Computed values

compound	space group	case	functional	remark	result
reaction Rh(hfac)(CO)2(g) + 7/8 O2(g) → Rh(s) + 5/4 CF4(g) + 23/4 CO(g) + HF(g)	-	hfac: hexafluoroacetylacetonate	optB88-vdW//rev-vdW-DF2	this method missed its lab check, putting depositions too far uphill	electronic energy change of the reaction, ΔE 0.45 eV; ΔG$_{rxn}$ (200 °C, each gas at 1 bar) -4.47 eV; ΔG$_{rxn}$ (300 °C, each gas at 1 bar) -5.41 eV; ΔG$_{rxn}$ (400 °C, each gas at 1 bar) -6.33 eV
bare wurtzite ZnO(10$\bar{1}$0)	-	ordered monolayer of the carboxylic acid C13H23F3O2 (R-COOH → RCOO* + H*, R = 12,12,12-trifluorododecyl, H* on a surface anion), molecular coverage 2.39 nm⁻², 2 per periodic cell	r2SCAN+rVV10 on rev-vdW-DF2 geometries	not checked against measurements	per-molecule reaction energy ΔE$_{r}$ (from the uncoated surface and gaseous reactant, ΔE$_{r}$ < 0 favorable) -3.42 eV
monoclinic ZrO2	P21/c	vanadium (V, which isn't a vacancy) on Zr's site, charge -1, spin 1, about C1 symmetry, nucleus: Zr with 7 O at 2.08 to 2.27 Å, 3.42 Å from the atom with the most spin	HSE06 hybrid DFT	-	Voronoi spin population of the atom 0.002 electrons; s-orbital spin population in the atom's PAW sphere 0.001 electrons; d-orbital spin population in the atom's PAW sphere 0.001 electrons
Sb_6 on clean β-Si$_{3}$N$_{4}$(0001)	-	lowest total energy among the structures sampled, no cluster-surface reaction	rev-vdW-DF2	the same calculation in r2SCAN+rVV10 missed its lab check; a larger cell may hold a lower, longer shape; the surface is metastable, as it has a lower form; the flat form isn't level	binding energy per atom relative to isolated adatoms (positive = bound) 0.62 eV; reaction energy for cluster(N) → cluster(N−1) + isolated adatom, all adsorbed 0.50 eV; binding energy per atom relative to free atoms (positive = bound) 3.75 eV; E$_{frag}$ (4 + 2 atoms, fragments adsorbed) -1.41 eV